Computed values

According to PBEsol, a neutral P vacancy (site 2 of 3) in In2Ga3P5 (#5) (30-atom host supercell, chemical potentials taken from the elemental phases) has a defect formation energy of 3.1 eV.